1. Si in No. 227, W interstitial at the 30° Shockley partial dislocation, Burgers vector 1/6⟨112⟩, line along ⟨110⟩, glide plane (111), core structure: glide set, with its core atoms paired along the line, one defect per 15.4 Å of line: HSE06 on r2SCAN geometries (remark: the same calculation in r2SCAN missed its lab check) E_b to the dislocation (E_b > 0 attractive), E_F − E_VBM = 0.16 eV 0.19 eV, E_b to the dislocation (E_b > 0 attractive), E_F − E_VBM = 1.11 eV 0.15 eV
2. theta-Al2O3, V_O-mediated F_O diffusion, path: the lowest for long-range travel along one line, charge +3: HSE06 (remark: the pair may not be bound; not checked against measurements) activation energy for migration 1.89 eV
3. Al1 Sb1, As on the Al site, neutral charge state, defect density 1×10²⁰ cm⁻³: r2SCAN + T-matrix and Boltzmann transport (remark: this method missed its lab check) average rate of phonon scattering by defects at 0.5 THz 0.32 ns⁻¹, average rate of phonon scattering by defects at 1 THz 9.6 ns⁻¹, average rate of phonon scattering by defects at 1.5 THz 170 ns⁻¹, average rate of phonon scattering by defects at 2 THz 73 ns⁻¹, average rate of phonon scattering by defects at 3 THz 45 ns⁻¹
4. a-InGaZnO4 (cooling rate 270 K/ps), 96 O atoms, pristine, quenched model 3: r2SCAN (remark: not checked against measurements; a learned potential made the glass) site-averaged O 1s binding energy shift ΔE_B without final-state effects for the 8 atoms with a first coordination shell of 2 Ga and 1 Zn, relative to the overall O average 0.07 eV, site-averaged O 1s binding energy shift ΔE_B without final-state effects for the 3 atoms with a first coordination shell of 1 Ga and 2 Zn, relative to the overall O average -0.38 eV, site-averaged O 1s binding energy shift ΔE_B without final-state effects for the 5 atoms with a first coordination shell of 1 Ga and 3 Zn, relative to the overall O average 0.06 eV, site-averaged O 1s binding energy shift ΔE_B without final-state effects for the 9 atoms with a first coordination shell of 2 In and 1 Ga, relative to the overall O average -0.07 eV, site-averaged O 1s binding energy shift ΔE_B without final-state effects for the 3 atoms with a first coordination shell of 2 In and 2 Ga, relative to the overall O average 0.33 eV, site-averaged initial-state O 1s core-electron binding energy (CEBE) shift in the 2 In + 1 Ga + 1 Zn coordination environment (11 sites, zero at the mean of all O) 0.00 eV
5. bare CoSi2(111) slab whose topmost trilayer is Si–Co–Si, surface Si atom (bonded to H, 3 Co and 3 Si; level with the adsorbate-free surface's top heavy atom) beside reacted GeH4 (split into GeH2 (on Co and Si) and 2 × H (on Si)), adsorbed at a surface density of 0.91 × 10¹⁴ per cm²: r2SCAN on r2SCAN+rVV10 geometries (remark: other products may be lower) ground-state Bader charge of Si 1.00 e, net Bader charge of the core-ionized silicon atom, core-hole charge included -0.05 e
6. gas-phase dissociative ionization e⁻ + SiMe2I2 → SiMeI2⁺ + CH3 + 2 e⁻: r2SCAN-D4//ωB97X-D3(BJ) (remark: not checked against measurements) thermochemical onset at 0 K 10.47 eV
7. an adlayer of OH on Ir(211), 1.09 nm² cell: optB88-vdW//rev-vdW-DF2 (remark: at best metastable in rev-vdW-DF2; lies above a mixture of thinner and denser layers in rev-vdW-DF2) average formation energy per adsorbate with respect to H2O and H2 gases, 7.3 adsorbates/nm² -0.34 eV, average formation energy per adsorbate with respect to H2O and H2 gases, 9.1 adsorbates/nm² -0.31 eV
8. aqueous [Si(C2H2O3)(OH)2(H2O)], trigonal bipyramidal, singlet, ligand bound by 1 alcohol O and 1 carboxyl O; ligand, in any protonation state: glycolate: ωB97M-V/SMD//B3LYP-D4 with no outer waters Wiberg bond order from Si to the ligand's alcohol O 0.68, Wiberg bond index (WBI) for Si–O(carboxyl) 0.51, smallest Si–O(hydroxide) Wiberg bond index (WBI) 0.73, maximum Si–OH Wiberg bond index 0.74, Si–OH₂ bond order (Wiberg) 0.35
9. the gas-phase dissociative ionization e⁻ + WH2Cl → WHCl⁺ + H + 2 e⁻: CCSD(T)//ωB97X-D3(BJ) (remark: not checked against measurements) thermochemical onset at 0 K 11.11 eV
10. aqueous oxidation of the Si-H bond of SiH(SiH3)2-H (a cluster model of silicon) by H2O2 with NH3, 3 further explicit waters, etchant at 1 mol/L, its parts already together, an alternative to the lowest path found, one-step oxidation: ωB97M-V/C-PCM//B3LYP-D4 (remark: this method missed its lab check) Gibbs free energy barrier at 25 °C (largest rise from the reactants or any preceding minimum) 123.3 kJ/mol
11. polar orthorhombic (Pca21) HfO2 with Ti on 6.25% of the cation sites, (111) film at -3% biaxial strain, one quasi-random Hf30Ti2O64 cell: r2SCAN+rVV10 CN_eff(Ti) 6.3, average length of bonds to Ti 2.012 angstrom, CN_eff(Hf) 6.8, average length of bonds to Hf 2.106 angstrom, CN_eff(O) 3.4, average length of bonds to O 2.098 angstrom
12. Al1 C1 Ta2 in No. 194, H_i migration, highest saddle point along the three-dimensional migration path, H with 1 C in its first coordination shell: r2SCAN lower H vibrational frequency ħω normal to the jump path in a rigid host lattice 258 meV, upper local-mode energy ħω_⊥ of hydrogen transverse to the path (frozen host) 268 meV
13. clean (0001) facet of Ru, reaction Hf(NMe2)4 → Hf(NMe2)3* + NMe2* (Hf(NMe2)4 = tetrakis(dimethylamido)hafnium) at a full inhibitor layer of methanethiol (bound by MeSH → CH3S* + ½ H2; 6.3 per nm²), in-plane cell area 1.57 nm², pressure of the gas 10 Pa: transition-state theory on rev-vdW-DF2//r2SCAN+rVV10 (remark: not checked against measurements; an unconfirmed saddle; the inhibitors move aside, over an unknown barrier; the product can fall back, so it assumes a further step that takes 1 s; with estimated vibrations) log10 of the net rate per site in s⁻¹ at 150 °C, for this reaction in the absence of competing ones -35.7, log10 of the net rate per site in s⁻¹ at 250 °C, for this reaction in the absence of competing ones -32.7, log10 of the net rate per site in s⁻¹ at 350 °C, for this reaction in the absence of competing ones -30.6
14. SiCl2-adsorbed hydroxylated m-ZrO2 (-111) surface, 4.5 bridging OH groups/nm², associative (non-dissociative) adsorption at 0.75 nm⁻²: r2SCAN+rVV10 (remark: a bond of the surface opens) minimum Cl-Zr distance between adsorbate Cl and surface Zr 2.83 angstrom, minimum Si-Zr distance between adsorbate Si and surface Zr 2.73 angstrom, minimum Si-O distance between adsorbate Si and surface O 1.75 angstrom, largest Si-Cl bond length change, adsorbed minus free molecule 0.137 angstrom
15. Ga2 La1 Ni1 in No. 65, r²SCAN meta-GGA geometry, axes labelled b, c, a from longest to shortest: LAK mean Fermi velocity v_F 4.75 ×10⁵ m/s
16. N1 Ti1 in No. 225, mode I cleavage on (311), fracture surfaces ending in N and Ti layers respectively, originally 0.64 Å apart: r2SCAN (remark: r2SCAN probably overstates the clean faces' magnetism) unrelaxed separation energy at an opening displacement of 1.05 Å 3.813 J/m2, unrelaxed separation energy at an opening displacement of 1.4 Å 4.819 J/m2, unrelaxed separation energy at an opening displacement of 1.9 Å 5.771 J/m2, unrelaxed separation energy at an opening displacement of 2.6 Å 6.404 J/m2, unrelaxed separation energy at an opening displacement of 3.6 Å 6.712 J/m2, energy per unit area to pull the two halves far apart without relaxation 6.846 J/m2
17. gas-phase dissociative ionization e⁻ + 4-FC6H4NH2 → C6H6N (SMILES Nc1cc[c]cc1) + F⁺ + 2 e⁻, parent molecule: 4-fluoroaniline: B2GP-PLYP-D3(BJ)//ωB97X-D3(BJ) (remark: this method's mean absolute error is over its lab check's limit) thermochemical onset at 0 K 22.77 eV
18. clean (111) facet of Cu, reaction HfCp(NMe2)3 → C11H22HfN3* + H* (by C-H scission; HfCp(NMe2)3 = (cyclopentadienyl)tris(dimethylamido)hafnium) at a full inhibitor layer of butyl(dimethylamino)dimethylsilane (bound by SiMe2(nBu)(NMe2) → SiC8H20N* + ½ H2; 1.3 per nm²), lateral cell area: 1.48 nm²: optB88-vdW//r2SCAN+rVV10 (remark: not checked against measurements; a product has no bond to the surface, and might desorb) reaction energy from the separated reactants to the adsorbed products 0.18 eV
19. gaseous GaMe2(hfac), name: (hexafluoroacetylacetonato)dimethylgallium: binary-encounter-Bethe (BEB) theory on Hartree-Fock orbitals with an ωB97M-V threshold (remark: not checked against measurements) rate coefficient for ionization by electron impact (Maxwell–Boltzmann distribution, k_BT_e = 2 eV) 2.3e-16 m³/s, rate coefficient for ionization by electron impact (Maxwell–Boltzmann distribution, k_BT_e = 3 eV) 2.1e-15 m³/s, rate coefficient for ionization by electron impact (Maxwell–Boltzmann distribution, k_BT_e = 5 eV) 1.7e-14 m³/s, rate coefficient for ionization by electron impact (Maxwell–Boltzmann distribution, k_BT_e = 10 eV) 1.1e-13 m³/s
20. Ir1 Sn4 in No. 142, r²SCAN geometry: PBEsol + Boltzmann transport with a constant mean free path (remark: the same calculation in r2SCAN missed its lab check) single-band carrier concentration at 295 K from the absolute value of the mean R_H 1.67 ×10²² cm⁻³, Hall mobility at 295 K normalized to a 1 nm mean free path 1.66 cm²/(V s)
21. gas-phase dissociative electron attachment e⁻ + AlMe2(OAc) → AlMe(OAc)⁻ + CH3: PBE0-D3(BJ)//ωB97X-D3(BJ) (remark: not checked against measurements) thermochemical onset at 0 K 2.77 eV
22. the reaction AlHF* → AlF* + H* on Al/Ni-terminated NiAl(110): optB88-vdW//rev-vdW-DF2 (remark: this method puts whole depositions too far uphill) ΔE_r (each adsorbed species calculated separately) -0.15 eV
23. breakup of surface-bound SiIN(CH3)2 into surface-bound SiN(CH3)2 and I fragments on (021)-oriented, Si-terminated C49 TiSi2 (crystal axes chosen so that a < c < b): rev-vdW-DF2 (remark: this method missed its lab check) transition-state energy relative to the adsorbed reactant 0.32 eV
24. uncovered (111) face of platinum, C atom (in C3H9Si; bonded to 3 H and Si; one of 3 alike) of the adsorbed product of the step SiMe3(NMe2) → SiMe3* + NMe2*, adsorbed at a surface density of 0.94 × 10¹⁴ per cm²: r2SCAN ΔSCF on r2SCAN+rVV10 geometries (remark: its lab check passed, but had no case like this; the program warned about the relaxation's electronic state; the product may have lower forms) E_B(C 1s) (E_F = 0, calibrated to one experimental line) 283.12 eV
25. planar-constrained hexagonal h-GaN with 16.7% of the cations replaced by Ca and 16.7% by Ge, σ = 0, single SQS configuration, Ga32Ca8Ge8N48: HSE06 on r2SCAN+rVV10 geometries (remark: this method missed its lab check) calculated band gap E_g (counting any defect levels) 1.91 eV
26. F⁻ formation from gaseous WOF by electron-induced ion-pair dissociation, leaving WO⁺: CCSD(T)//ωB97X-D3(BJ) (remark: not checked against measurements) thermochemical onset at 0 K 10.35 eV
27. interstitial Cl in amorphous In-Ga-O with an In/Ga atomic ratio of 1/2, at a site where it rests at charge -1 as a chloride ion, with Cl bonded to Ga at 2.33 Å, Fermi level at the conduction band minimum, against ½Cl2: DD-PBE0 (remark: a learned potential made the glass; not checked against measurements; one site in one model; includes a lasting rearrangement of the glass) defect formation energy, q = -1 -0.75 eV
28. amorphous In-Ga oxide (In:Ga = 1:1), In atom (bonded to 5 O at 2.05 to 2.20 Å), defect-free, quenched sample 2: HSE06 on r2SCAN geometries (remark: such values missed their lab check, which had only other elements; a learned potential made the glass) QCC C_Q for In-115 -150 MHz
29. monolayer MoS2 with 2.9 F per nm² adsorbed, lateral cell area of 1.40 nm²: r2SCAN+rVV10 (remark: a rebuilt layer, which a real surface needn't reach; from a provisional projection; its electronic state is in doubt) ⟨ICOHP⟩ of F–Mo bonds, added F bound to 1 Mo -5.66 eV, ICOBI-derived mean bond order of F–Mo bonds formed by added F having 1 Mo in the first coordination shell 0.73
30. *CHNH2 → *CHNH + *H on the Si/Ti-terminated Ti5Si3(0001) facet: rev-vdW-DF2 (remark: not checked against measurements; the program warned about an electronic state) ΔE_r (each adsorbed species calculated separately) -1.74 eV
31. an isolated pair of neutral Cr and Te atoms, lowest electronic state found, relative to the separate atoms: scalar-relativistic CCSD(T) (remark: not checked against measurements) interatomic potential at 1 Å 172.1 eV, interatomic potential at 1.1 Å 113.0 eV, interatomic potential at 1.2 Å 73.96 eV, interatomic potential at 1.3 Å 48.16 eV, interatomic potential at 1.4 Å 31.48 eV, interatomic potential at 1.5 Å 20.56 eV
32. gas-phase dissociative electron attachment e⁻ + MoCp2(NH2) → MoCp2 + NH2⁻: B2GP-PLYP-D3(BJ)//ωB97X-D3(BJ) (remark: not checked against measurements) thermochemical onset at 0 K 1.82 eV